Q: What does r²SCAN give for chromium hopping between interstitial positions in trimolybdenum silicide (Mo$_{3}$Si) [Pm$\bar{3}$n, no. 223]?
A: The net atomic charge of Cr from Bader analysis, lowest-energy state is 0.05 e, the magnetic moment of Cr in the lowest-energy state is 0 μB, the relaxation volume in the lowest-energy state is 18.4 Å^3, the nearest chromium-molybdenum separation in the lowest-energy state is 2.20 angstrom and the nearest chromium-silicon separation in the lowest-energy state is 2.31 angstrom.

Task: estimate the r²SCAN on r²SCAN+rVV10 geometries result for a Cr atom (in CrHO3; bonded to 3 O, and to O of the surface) of the adsorbed product of the step O-CrO2Cl* + H2O → O-CrO2(OH)* + HCl (earlier: CrO2Cl2 binds at O-H and loses Cl as HCl) on hydroxylated α-cristobalite SiO$_{2}$(101) (single silanols, 4.9 OH/nm²) (adsorbed at an areal density of 0.61/nm²) (remark: the product may have lower forms; less sure, as electrons probably drifted into a level that the hole pulls down).
Answer: Bader charge of Cr with the core hole (hole charge included) 1.91 e and increase in the adsorbate's Bader electron population with the core hole (an overestimate of the charge transfer) 0.43

Q: What does r²SCAN give for one added atom of chromium in dinickel silicide (Ni$_{2}$Si) [Pnma, no. 62] (kick-out configuration on an Ni site)?
A: The net Bader charge of chromium is 0.85 e, the magnetic moment on the Cr atom is 2.90 μB, the relaxation volume ΔV$_{rel}$ is 22.2 Å^3, the shortest Cr-Si interatomic distance is 2.46 angstrom and the shortest Cr-Ni interatomic distance is 2.59 angstrom.

Task: estimate the r²SCAN result for Cr on Al's site in RuAl [Pm-3m].
Answer: net Bader charge of chromium 0.88 e, magnetic moment on the Cr atom 0 μB, shortest Cr-Ru interatomic distance 2.54 angstrom and shortest Cr-Al interatomic distance 3.00 angstrom

Q: What does r²SCAN give for vacancy-assisted chromium migration in Ti$_{2}$CN [I4$_{1}$/amd, no. 141] (ordered compound, not a random alloy, X_Ti–V_Ti pair (X = migrating atom))?
A: The QTAIM (Bader) net atomic charge of Cr at the saddle point is 1.35 e, the magnetic moment of Cr at the transition state is 1.81 μB, the V$_{rel}$ (saddle point) is 2.9 Å^3, the minimum Cr-N distance at the transition state is 2.01 angstrom, the minimum Cr-C distance at the transition state is 2.01 angstrom and the minimum Cr-Ti distance at the transition state is 2.47 angstrom.